a-In–Ga–Zn–O with cation ratio In:Ga:Zn = 10:1:1, O atom (bonded to 3 In and 1 Zn; 3.89 Å from the defect) at an O vacancy holding one H (charge +1; as H on metal; the missing O was bonded to 4 In; nearest metals In at 2.0 Å, In at 2.5 Å, In at 2.6 Å, In at 3.4 Å and In at 4.2 Å)
functional: HSE06 on r2SCAN geometries
remark: such values missed their lab check; a learned potential made the glass
oxygen-17 quadrupolar coupling C_Q: -2.55 MHz

adjacent Nb-on-W and P-on-S substitution pair in suspended monolayer 2H-WS<sub>2</sub>
functional: HSE06
remark: such sites, shapes and spins missed their lab check
atomic charge of Nb by Bader partitioning, total charge 0: 1.66 e
d<sub>min</sub>(P–W) in charge state 0: 2.36 Å
atomic charge of P by Bader partitioning, total charge 0: -0.57 e
M<sub>tot</sub> (spin only, q = -1): 1 μB
d<sub>min</sub>(Nb–S) in charge state -1: 2.44 Å
atomic charge of Nb by Bader partitioning, total charge -1: 1.63 e

single Cu adatom on the Al(111) surface alloy with 25 at.% Mn in the outermost layer
functional: PBEsol
remark: the adatom is metastable, as it's lower once it enters or rearranges the surface; the adatom is partly embedded, or the surface buckles under it; the added element's arrangement is assumed
energy change upon incorporation by exchange with a surface atom: -0.065 eV

chlorine-doped Ga<sub>2</sub>O<sub>3</sub> in the α (R-3c) phase (Cl on 4.17% of O sites, 2.6×10²¹ Cl atoms per cm³), neutral dopants in a periodic supercell, undoped r2SCAN lattice parameters, without SOC
functional: TASK on r2SCAN geometries
remark: the same calculation in HSE06 missed its lab check
theoretical energy gap change of the dopant-free host with an equal number of excess electrons in a homogeneous neutralizing background: -0.072 eV
electron optical effective mass (undoped host, same electron concentration, jellium background): 0.537 mₑ
unscreened ħω_p (undoped host, same electron count, jellium background): 2.58 eV

(100)-oriented HfF<sub>4</sub> surface, ligand transfer F* + Al(CH3)3 → CH3* + AlF(CH3)2, which hands CH3 to a top Hf atom (originally bonded to 6 F; already with 1 CH3 in place of as many F), surface area of 1.52 nm² per cell
functional: HSE06-D3(BJ)//r2SCAN+rVV10
remark: r2SCAN+rVV10 missed its lab check on barriers; a higher saddle may lie on the way; a lower path may exist; the saddle may be that of another motion
activation energy E<sub>a</sub>, referenced to the adsorbed state: 0.56 eV
TS energy relative to separated reactants: -0.54 eV
reverse barrier height referenced to the adsorbed products: 0.71 eV

amorphous In-Ga-Zn oxide (In:Ga:Zn = 3:1:1), In atom (bonded to 6 O; 3.62 Å from the defect) at an O vacancy with one H 2.8 Å away (charge -1; as H on metal; the missing O was bonded to 3 In and 1 Ga; the metals nearest to the vacant site are Ga at 1.4 Å, In at 2.0 Å, In at 2.5 Å, In at 3.6 Å and Ga at 3.9 Å)
functional: LAK on r2SCAN geometries
remark: such values missed their lab check, which had only other elements; a learned potential made the glass; metals trap two of the electrons, and in HSE06 such forms are almost never as stable as charge +1
¹¹⁵In C_Q: -108 MHz

amorphous Al<sub>2</sub>O<sub>3</sub> on an amorphous InGa<sub>3</sub>Zn<sub>2</sub>O<sub>8</sub> substrate, O atom (bonded to 1 H at 0.97 Å, 1 Al at 1.81 Å, 1 Ga at 2.13 Å and 1 Zn at 2.22 Å; bonded to the added H; 0.3 Å into the amorphous InGa3Zn2O8 from the interface) at interstitial H (charge +1; 0.9 Å into the amorphous InGa3Zn2O8 from the interface) in a stack
functional: r2SCAN ΔSCF on HSE06 geometries
remark: atoms' shifts narrowly missed their lab check; one small model of the interface
O 1s chemical shift from the average binding energy in the bulk-like region of the amorphous InGa<sub>3</sub>Zn<sub>2</sub>O<sub>8</sub> in the absence of the defect: 1.97 eV

diamond(100)-(2×1), with one F on each dimer atom, etch step H(g) → H (on its neighbour C), with the surface's C-C parted (the first reaction of H• near the C-C back bond of (*C)2(*CF)CF), 1.01 nm² cell
functional: r2SCAN+rVV10
zero-point energy contribution to the activation energy from the adsorbed state: 0.09 eV
ZPVE correction to the saddle-point energy relative to isolated reactants: 0.11 eV
zero-point energy contribution to the adsorption energy prior to reaction: 0.02 eV
zero-point energy correction to the reaction energy, from separated reactants to product: 0.30 eV

zincblende AlAs (space group F-43m, no. 216), oxygen-on-arsenic substitution (O<sub>As</sub>), q = +1, O displaced from the lattice site after relaxation
functional: PBEsol (partly with r2SCAN force constants) + T-matrix
remark: not checked against measurements; the defect's scattering is probably a little low; a charged defect's resonance can depend on the cell's size
lowest resonance frequency of phonon scattering from scattering phase shifts, sharp and broad resonances alike: 4.1 THz

amorphous In-Ga-Zn oxide (In:Ga:Zn = 2:3:1), O atom (neighbours Ga at 1.83 Å (which has 4 O), Ga at 1.92 Å (5 O), In at 2.40 Å (6 O)), defect-free, quenched sample 4, 1 eV broadening, energy scale calibrated to ZnO's measured peak
functional: r2SCAN with a full core hole
remark: such values missed their lab check; a learned potential made the glass
leading-edge position of the O K-edge XAS at σ<sub>abs</sub> = 0.25 Mb: 532.08 eV
intensity-weighted mean energy of the O K-edge absorption (528–548 eV): 538.58 eV
O K-edge XANES peak energy (peak 1 of 4): 534.1 eV
energy of the 2nd of 4 maxima in the oxygen K-edge X-ray absorption spectrum: 536.6 eV
energy of the 3rd of 4 peaks in the O K-edge XAS spectrum: 539.6 eV
oxygen K-edge absorption peak energy (4th of 4 peaks): 545.9 eV

polar Pca2_1 ZrO<sub>2</sub>(001) slab between the (110) faces of two tungsten electrodes shorted together, 8 cation planes thick, bcc W strained to fit the film, abrupt single-domain model, polarization counted from cubic fluorite, with 1/2 F added for each outermost cation at its top interface, polarized toward the top interface, planes counted from the interface that the polarization points away from
functional: r2SCAN+rVV10
remark: not checked against measurements
layer-projected DOS at the Fermi energy, cation layer 1: 0.093 per eV per cation
layer-projected DOS at the Fermi energy, cation layer 2: 0.0058 per eV per cation
layer-projected DOS at the Fermi energy, cation layer 3: 0.00027 per eV per cation
layer-projected DOS at the Fermi energy, cation layer 4: 2.2e-05 per eV per cation
layer-projected DOS at the Fermi energy, cation layer 5: 4e-05 per eV per cation
layer-projected DOS at the Fermi energy, cation layer 6: 0.00052 per eV per cation

aqueous cleavage of the Si-O bond of Si-OH at a bridgehead of the cage Si(OSiH2O)3SiH (a cluster model of SiO2) by H3PO4, 3 additional explicit water molecules, 1 M etchant, associative mechanism
functional: ωB97M-V/C-PCM//B3LYP-D4
remark: this method missed its lab check; in ωB97M-V/SMD it lies below a neighboring minimum, so is no barrier from that side
G(TS2) − G(separated reactants) for H transfer at 25 °C: 64.7 kJ mol⁻¹

diffusion of the pair of substitutional Cu and a vacancy on Al sites in bulk CsCl-type RhAl
functional: r2SCAN
remark: not checked against measurements
migration energy (E<sub>m</sub>): 2.49 eV

a-InGaZnO<sub>4</sub> (6.9 OH/nm²), band of the O-H stretch of hydrogen-bonded OH bonded to Ga and In (one mode per cell) at the reacting site before the step O-GaMe2* + H2O → O-GaMe(OH)* + CH4 (earlier: GaMe3 binds at O-H and loses Me as CH4), in-plane cell area of 1.2 nm²
functional: r2SCAN+rVV10
remark: not checked against measurements; one small patch, and a learned potential made the glass
surface-normal component of the infrared intensity per cell: 6.3 km/mol

Ni<sub>2</sub>Si (space group Pnma, no. 62), nickel vacancy hopping, self-diffusion, lattice parameters ordered b < a < c
functional: RPBE on r2SCAN geometries
remark: not checked against measurements; activation energies built on it missed their lab check
in-plane migration barrier, (100) plane: 0.99 eV
upper limit on the migration energy for diffusion in all three dimensions: 1.24 eV

TaF<sub>5</sub>* → TaF<sub>4</sub>* + F* step on TaSi<sub>2</sub>(10-12) with Si termination and 15.7 F per nm² preadsorbed, in-plane cell area 1.53 nm²
functional: r2SCAN+rVV10//rev-vdW-DF2
remark: the same calculation in rev-vdW-DF2 missed its lab check on clean surfaces' barriers; the surface itself rearranges; the layer rearranges into a lower form than its reference; an adsorbed state may be short-lived; it may split as it lands; the layer has a lower arrangement that the search missed; counts from the reactant's rearranged layer; the search may have missed a lower arrangement of the layer; may include a further rebuilding of the surface
E<sub>a</sub> from the adsorbed reactant: 0.64 eV

clean Cu<sub>2</sub>O(111), surface Cu atom (bonded to O; 1.1 Å below the adsorbate-free surface's top heavy atom; one of 4 alike) beside reacted SiHMe3 (split into C3H9Si (on O) and OH (with O from the slab, with no bond to the surface)), surface concentration Γ = 0.81 nm⁻²
functional: PBEsol ΔSCF on r2SCAN+rVV10 geometries
remark: its lab check passed, but had no case like this; another termination may be more stable; the surface is metastable, as it has a lower form; includes a rearrangement of the slab; other products may be lower; less sure for a transition metal in a compound
Cu 2p3/2 binding energy shift relative to the substrate peak: 0.18 eV

otherwise hydrogen-terminated Ge(110) surface, reaction CH3* + H* → CH4(g) (recombinative desorption) at two top atoms that face each other across a trough (Ge-CH3 and Ge-H), A = 1.36 nm² per surface cell
functional: r2SCAN+rVV10
R(C-H) in the transition-state geometry, new bond: 1.36 Å
d(Ge–C) at the TS (bond cleaved): 2.44 Å
d(Ge–H) at the TS (bond cleaved): 1.85 Å
lower bound on ν<sub>imag</sub> at the transition state: 959 cm^-1

ZnO in the flat-layer P6_3/mmc-type hexagonal structure (planarity imposed), cation sites 8.33% occupied by In and 4.17% vacant for charge neutrality, unstressed, disorder represented by a single Zn<sub>42</sub>In<sub>4</sub>O<sub>48</sub> quasirandom cell
functional: r2SCAN+rVV10
Bader charge of Zn (average): 1.31 e
Bader charge of In (average): 1.88 e
Bader charge of O (average): -1.30 e

one Sc adatom on free-standing monolayer h-BN with a Stone-Wales defect
functional: RPBE on r2SCAN+rVV10 geometries
remark: the same calculation in r2SCAN+rVV10 missed its lab check; the highest hop lies on one face, not in the crossing
transition-state energy relative to the isolated atom, for passage through the sheet: -0.49 eV
energy difference between the penetration transition state and an adatom on the pristine sheet, positive if the transition state is higher: -0.55 eV

regular Si-N bond near the nitrided SiO<sub>2</sub>/4H-SiC interface on the polar faces, 1.2 Å into the 4H-SiC from interface 2, the C face, (000-1), of 4H-SiC against nitrided SiO2, total charge 0, reaction: among the atoms of Si-N + H2O, a step that breaks O-H and forms N-H and Si-O
functional: r2SCAN
remark: one path at one site in one model; not checked against measurements
ΔE<sub>rxn</sub>: 0.14 eV

single Zr atom on free-standing ML 1T-TiS<sub>2</sub> with a top-bottom S vacancy pair at the shortest possible separation
functional: HSE06+rVV10 on r2SCAN+rVV10 geometries
remark: the same calculation in r2SCAN+rVV10 missed its lab check; the empty opening is metastable
transition-state energy relative to the isolated atom, for passage through the sheet: -5.79 eV
energy difference between the penetration transition state and an adatom on the pristine sheet, positive if the transition state is higher: 0.39 eV

Al/Ru-terminated RuAl(110) with adsorbed CH<sub>3</sub>OH
functional: RPBE//rev-vdW-DF2
remark: the same calculation in rev-vdW-DF2 missed its lab check
energy of adsorption (negative = exothermic): -0.16 eV
formation energy taking CH<sub>4</sub>(g), H<sub>2</sub>O(g) and H<sub>2</sub>(g) as reference states: 1.13 eV

α-cristobalite SiO2(101) with 4.9 single silanols per nm², band of the O-H stretch of hydrogen-bonded OH bonded to Si (one mode per cell) at the reacting site after the step O-Hf(OMe)3* → O-HfH(OMe)2* + H2C=O (earlier: Hf(OMe)4 monomer binds at O-H and loses OMe as MeOH), 1.6 nm² cell
functional: r2SCAN+rVV10
remark: such values missed their lab check in r2SCAN+rVV10; the product may have lower forms; rough for a hydrogen-bonded group
0→1 transition wavenumber (Morse oscillator estimate): 2977 cm^-1

Si<sub>32</sub>C<sub>16</sub>O<sub>48</sub>H<sub>32</sub> model of organosilicate glass (SiCOH) in which one bridge in four is CH<sub>2</sub>, reaction Si-C + CH3OH → Si-OCH3 + H-C of one molecule with one Si-C bond, single site chosen for a low-energy transition state: bond length 1.86 Å, Si under attack with 3 O and 1 C neighbors, departing C with 2 H and 2 Si neighbors and angles to the bond of 110°, 110° and 112°
functional: r2SCAN+rVV10
remark: this method missed its lab check on reaction energies; the glass is a bond-switching model
product-state energy with the free molecule plus empty glass as the zero of energy (negative = more stable): -0.92 eV

NiO (bulk) (space group Fm-3m), etch reaction NiO(s) + 2 HCl(g) + CO(g) → NiCl2(CO)(g) + H2O(g)
functional: RPBE//r2SCAN+rVV10
remark: only r2SCAN+rVV10 has a lab check's verdict; another spin state is close in energy
net reaction energy per atom removed: -1.03 eV

an extra N atom in amorphous Ir45Ta55, in one cell, at the highest saddle of the easiest endless path, with nearby atoms Ta 1.98, Ir 2.05, Ta 2.12, Ta 2.37 Å away, without zero-point energy
functional: r2SCAN
remark: not checked against measurements; for H in metallic glasses such barriers are mostly above the measured ones; a learned potential made the glass
activation energy of permeability (per atom, from N<sub>2</sub> gas): 0.49 eV
E<sub>a</sub>,diff: 3.46 eV

hydrolytic Hf–N bond scission by H2O in aqueous solution (oxidised hafnium nitride surface modelled as a HfF<sub>3</sub>-NH<sub>2</sub> cluster), hydrolyzed in pure water, 3 more waters included explicitly
functional: ωB97M-V/SMD//B3LYP-D4
remark: this method missed its lab check; the metal has fewer neighbors than in many solids, so may react far more easily than its film; the metal may hold too few waters; ωB97M-V's barriers on metals are below measured ones
Gibbs free energy barrier at 25 °C (largest rise from the reactants or any preceding minimum): 42.2 kJ mol⁻¹
per-bond log10 TST rate (rate in s⁻¹) in water alone at T = 25 °C: 5.4

C-type Y<sub>2</sub>O<sub>3</sub>, zirconium–calcium complex (Zr<sub>Y</sub>–Ca<sub>Y</sub>), charge -1, spin 1/2, on the Y site with 6 O at a mean 2.28 Å and the Y site with 6 O at a mean 2.28 Å, about C1 symmetry, nucleus: Y with 6 O at 2.27 to 2.33 Å, 3.82 Å from the atom with the most spin
functional: PBEsol on HSE06 geometries
remark: hardly checked against measurements for such a metal; the orbital term is left out, and may be large; the isotropic part lacks core polarization
⁸⁹Y Fermi contact coupling a<sub>iso</sub>: -24.1 MHz
anisotropic ⁸⁹Y hyperfine parameter b (A∥ = a + 2b): -1.11 MHz

amorphous-phase La<sub>2</sub>Si<sub>2</sub>O<sub>7</sub>, reaction Si-O + HCl → Si-Cl + H-O of one molecule with one Si-O bond, attack at Si with 4 O nearest neighbors, breaking a typical 1.69 Å bond to O, which has 2 Si and 1 La neighbors and bond angles of 90° and 135° with that bond
functional: PBE0-D3(BJ) on r2SCAN+rVV10 geometries
remark: the same calculation in r2SCAN+rVV10 missed its lab check on reaction energies; a learned potential made the glass; other bonds change too; the search is unsure in glasses with a metal; includes a lasting rearrangement of the glass
product-state energy with the free molecule plus empty glass as the zero of energy (negative = more stable): 2.71 eV

O-vacancy defect near the GeO<sub>2</sub>/Ge(001) interface, structure 2, 1.5 Å into the Ge from interface 1, total charge 0, reaction: Ge-Ge + H2 → Ge-H + H-Ge
functional: HISS
remark: one path at one site in one model; the products have a lower arrangement; not checked against measurements
reverse barrier: 1.51 eV
ΔE<sub>rxn</sub>: 1.23 eV

Ni(CH<sub>2</sub>CHCH<sub>2</sub>)<sub>2</sub>* → Ni(CH<sub>2</sub>CHCH<sub>2</sub>)* + CH<sub>2</sub>CHCH<sub>2</sub>* on CH<sub>3</sub>-precovered (6.4 nm⁻²) Al/Ni-terminated NiAl(110), in-plane cell area 0.94 nm²
functional: harmonic transition-state theory on rev-vdW-DF2
remark: this method missed its lab check on clean surfaces' barriers; the barrier may be far too high, as the path may not begin at the reactant's lowest pose; the layer rearranges into a higher form than its reference, and a lower one may exist; may be too fast, as any rise to the separated fragments isn't counted
base-10 logarithm of the forward reaction rate constant in s⁻¹ at 200 °C: -0.5
base-10 logarithm of the forward reaction rate constant in s⁻¹ at 300 °C: 1.6
base-10 logarithm of the forward reaction rate constant in s⁻¹ at 400 °C: 3.1
log₁₀ of the reaction probability per gas-surface collision at 300 °C, without blocking by the layer: -10.0